DFT results

CeU2O6 (Immm) by r2SCAN+U => calculated band gap with SOC 0.00 eV
Y2AlSn2 intermetallic (P4/mbm, tetragonal) by r²SCAN => reflectance (λ = 450 nm) 59 %, reflectance (λ = 550 nm) 55 %, reflectance (λ = 633 nm) 55 %, reflectance (λ = 650 nm) 55 %
Sm2Fe17N3 (samarium iron nitride) (R-3m, rhombohedral) by r²SCAN => net magnetic moment excluding 4f moments 44.59 μB per formula unit, μ₀M (excl. 4f moments) 1.87 T, Fermi-level spin polarization in percent (4f moments excluded) 8
LaMgCoAl2 intermetallic (P4/mmm, tetragonal) by r²SCAN => optical dielectric constant (real part, 633 nm) 11, imaginary permittivity ε″ at 633 nm 19
Na3MnSb2Se6 (C2/m, monoclinic), 121Sb Mössbauer spectrum by r²SCAN => isomeric shift of Sb referred to InSb -6.63 mm/s, Sb quadrupole interaction eQV_zz -0.28 mm/s, electric field gradient V_zz at Sb 0.63 ×10²¹ V/m², EFG asymmetry (Sb) 0.25
K2Au2PuTe4 (potassium gold plutonium telluride) (C2/m, monoclinic) by r2SCAN+rVV10 => cell volume per atom 30.7 Å^3/atom
Na2FeIrO6 (Cm) by r2SCAN+U => shortest Ir–O bond length 1.88 Å, shortest Fe–O bond length 1.95 Å, shortest Na–O bond length 2.29 Å
C14H17ClN2 (P-1, triclinic) by r2SCAN+rVV10 => electron mass in a direction 12° away from the perpendicular to the b–c plane 1.6 m_e, electron effective mass at 8° from the c axis 2.3 m_e, m_e* at 8° from the (010) plane normal 12 m_e
CuInSiTe4 (I-4, tetragonal) by r2SCAN+rVV10 => electron effective mass m* 0.58 m_e
Au2ZnAl2 (Pmmn) by r²SCAN => λ_dip (reflectance) 410 nm, dip reflectivity R_dip 53 %
Mn5Co2 (R-3m) by r²SCAN => formation energy per atom -0.13 eV per atom
YCo2AsN (Cmcm, orthorhombic) by r²SCAN => total magnetic moment per atom 0.00 μ_B/atom
Ca2Ag3AuAl4 (P-4m2) by r²SCAN => shortest Ag–Al bond length 2.55 Å, shortest Au–Al bond length 2.57 Å, shortest Ca–Ag bond length 3.32 Å
CaCo4Zn8 intermetallic (I4/mmm, tetragonal) by r²SCAN => occupation n_3d per Co atom 8.0, occupied Co 3d band center relative to the Fermi level -2.18 eV, occupation n_3d per Zn atom 10, occupied Zn 3d band center relative to the Fermi level -7.51 eV
YNiCu2Ga4 intermetallic (R-3m, rhombohedral) by r²SCAN => occupation n_4d per Y atom 2.1, occupied Y 4d band center relative to the Fermi level -2.21 eV, occupation n_3d per Ni atom 8.9, occupied Ni 3d band center relative to the Fermi level -2.04 eV, occupation n_3d per Cu atom 9.7, occupied Cu 3d band center relative to the Fermi level -3.73 eV
RuXeF7 (P21/c, monoclinic) by r2SCAN+rVV10 => formation energy per atom -1.54 eV per atom